DFT results

| crystal | space group | system | theory | remark | result |
|---|---|---|---|---|---|
| Ge4SSe2Te | Pm | +3% uniaxial strain along [001] | rev-vdW-DF2 | - | strain-induced change in total energy 2.245 meV atom⁻¹; uniaxial normal stress (compression negative) 0.989 GPa |
| Bi1 Ge1 Sb1 Te4 | - | 2D sheet, uniaxial strain of +2% in the sheet plane, transverse to the shortest primitive vector | PET-OMat-S (machine-learned potential) | - | strain-induced change in total energy 1.602 meV atom⁻¹; 2D uniaxial stress σ (positive in tension) 1.068 N/m |
| CuPt-ordered In$_{0.5}$Ga$_{0.5}$As | R3m | (0001) plane strained biaxially by +2% | MACE-MPA-0 (machine-learned potential) | - | strain-induced change in total energy 6.937 meV atom⁻¹; mean in-plane normal stress in the tension-positive convention 2.015 GPa |
| Co3 Cu5 Ru2 | P-6m2 | (10-10) plane strained biaxially by -1% | PET-OMat-S (machine-learned potential) | - | strain-induced change in total energy 2.304 meV atom⁻¹; mean in-plane normal stress in the tension-positive convention -3.147 GPa |
| Ge1 O8 Si1 Sn2 | Cmmm | uniaxially strained by +2.4% along [001] | GGA-PBEsol | - | strain-induced change in total energy 6.087 meV atom⁻¹; uniaxial normal stress (compression negative) 7.792 GPa |
| TaNbC | P2/m | +1% biaxial strain in the (001) plane | PET-OMat-S (machine-learned potential) | - | strain-induced change in total energy 3.545 meV atom⁻¹; mean in-plane normal stress in the tension-positive convention 3.996 GPa |
| C1 F1 K1 O3 Sr1 | P-6m2 | uniaxially strained by +3% along [0001] | PBE+D3(BJ)-ATM | - | strain-induced change in total energy 3.882 meV atom⁻¹; uniaxial normal stress (compression negative) 2.429 GPa |
| θ-Al$_{2}$O$_{3}$ | C2/m | +1.6% biaxial strain parallel to (001), zero out-of-plane strain | CHGNet 0.3.0 (machine-learned potential) | - | strain-induced change in total energy 5.494 meV atom⁻¹; mean in-plane normal stress in the tension-positive convention 5.790 GPa |
| Mo2 Pt6 W1 | C2/m | uniaxial [001] strain of -2.4%, laterally clamped | EAM (force field) | - | strain-induced change in total energy 8.517 meV atom⁻¹; uniaxial normal stress (compression negative) -7.767 GPa |
| Al2PAs | R3m | +1% biaxial strain in the (0001) plane | GFN1-xTB (tight binding) | - | strain-induced change in total energy 1.893 meV atom⁻¹; mean in-plane normal stress in the tension-positive convention 1.392 GPa |
| cubic BaZrO$_{3}$ | Pm-3m | uniaxial [001] strain of +2.25%, laterally clamped | GGA-PBE | - | strain-induced change in total energy 6.170 meV atom⁻¹; uniaxial normal stress (compression negative) 5.827 GPa |
| AgP2 | P21/c | +2% biaxial strain in the (001) plane | PET-MAD-S 1.6 (machine-learned potential) | - | strain-induced change in total energy 4.218 meV atom⁻¹; mean in-plane normal stress in the tension-positive convention 1.740 GPa |
| ordered In$_{0.5}$Ga$_{0.5}$N | P3m1 | (11-20) plane strained biaxially by +1.5% | PET-OMAD-S (machine-learned potential) | - | strain-induced change in total energy 5.191 meV atom⁻¹; mean in-plane normal stress in the tension-positive convention 4.122 GPa |
| Pd1 Pt4 | R-3m | (0001) plane strained biaxially by +1.6% | EAM (force field) | - | strain-induced change in total energy 7.745 meV atom⁻¹; mean in-plane normal stress in the tension-positive convention 4.949 GPa |
| ordered Sn$_{0.25}$Si$_{0.75}$ | P-4m2 | shear strain of +3.6% between the [100] and [001] directions | optB88-vdW | - | strain-induced change in total energy 5.620 meV atom⁻¹; shear stress τ 2.083 GPa |
| K3 Sb1 | P6$_{3}$/mmc | (0001) plane strained biaxially by +2% | GGA-PBEsol | - | strain-induced change in total energy 3.369 meV atom⁻¹; mean in-plane normal stress in the tension-positive convention 0.634 GPa |
| Mo1 Se1 Te1 | P-6m2 | +2.4% biaxial strain parallel to (0001), zero out-of-plane strain | rev-vdW-DF2 | - | strain-induced change in total energy 14.12 meV atom⁻¹; mean in-plane normal stress in the tension-positive convention 4.056 GPa |
| TiSi2-type TiGe$_{2}$ | - | (001) plane strained biaxially by -1.5% | PET-OMat-S (machine-learned potential) | - | strain-induced change in total energy 4.594 meV atom⁻¹; mean in-plane normal stress in the tension-positive convention -3.091 GPa |
| Fe6CoNi | Amm2 | +1% biaxial strain in the (001) plane, other dimensions held | GGA-PBEsol | doubtful | strain-induced change in total energy 2.659 meV atom⁻¹ |
| Ta3Al5 | Pmmm | +2% biaxial strain in the (001) plane, other dimensions held | PET-OMat-S (machine-learned potential) | - | strain-induced change in total energy 11.55 meV atom⁻¹; mean in-plane normal stress in the tension-positive convention 5.482 GPa |
| SnSi4Ge11 | Pm | +2% biaxial strain in the (010) plane | GGA-PBE | - | strain-induced change in total energy 8.459 meV atom⁻¹; mean in-plane normal stress in the tension-positive convention 2.710 GPa |
| In1 Ni1 Sb1 Zn1 | P3m1 | (0001) plane strained biaxially by +0.5% | SevenNet-l3i5 (machine-learned potential) | - | strain-induced change in total energy 0.374 meV atom⁻¹; mean in-plane normal stress in the tension-positive convention 0.595 GPa |
| Ge1 Sb2 Te4 | R-3m | +1.5% biaxial strain parallel to (10-10), zero out-of-plane strain | GGA-PBEsol | - | strain-induced change in total energy 4.709 meV atom⁻¹; mean in-plane normal stress in the tension-positive convention 1.754 GPa |
| L10 NiCu | - | (001) plane strained biaxially by -1.6% | PET-OMat-S (machine-learned potential) | - | strain-induced change in total energy 3.176 meV atom⁻¹; mean in-plane normal stress in the tension-positive convention -2.992 GPa |
| MoV3O8 | C2/m | +1.5% biaxial strain in the (001) plane, other dimensions held | r²SCAN | doubtful | strain-induced change in total energy 7.293 meV atom⁻¹ |
| Fe2 Mn1 Ni8 Pd1 | P4mm | uniaxially strained by -0.75% along [001] | PET-OMat-S (machine-learned potential) | - | strain-induced change in total energy 0.284 meV atom⁻¹; uniaxial normal stress (compression negative) -1.014 GPa |
| C5 Ge1 Si6 | Cm | shear strain of +1.5% between the [100] and [010] directions | PET-OMAD-S (machine-learned potential) | - | strain-induced change in total energy 0.819 meV atom⁻¹; shear stress τ 1.480 GPa |
| Ba2 O6 Ta1 Ti1 | P4/mmm | (100) plane strained biaxially by +2% | PET-OMat-S (machine-learned potential) | - | strain-induced change in total energy 9.820 meV atom⁻¹; mean in-plane normal stress in the tension-positive convention 5.508 GPa |
| C3 Hf1 Mo1 Ta1 | C2/c | uniaxially strained by +2% along [010] | PET-MAD-S 1.6 (machine-learned potential) | - | strain-induced change in total energy 4.481 meV atom⁻¹; uniaxial normal stress (compression negative) 6.370 GPa |
| ferroelectric NaNO$_{2}$ | - | uniaxially strained by +1.6% along [001] | MACE-MPA-0+D3(BJ) (machine-learned potential) | - | strain-induced change in total energy 0.685 meV atom⁻¹; uniaxial normal stress (compression negative) 0.990 GPa |
| Rh3Co7 | P3m1 | +2% biaxial strain in the (0001) plane | GGA-PBEsol | doubtful | strain-induced change in total energy 14.07 meV atom⁻¹ |
| Al1 As1 Ga1 Sb1 | Pmm2 | uniaxially strained by +1% along [100] | GGA-PBE | - | strain-induced change in total energy 0.698 meV atom⁻¹; uniaxial normal stress (compression negative) 0.878 GPa |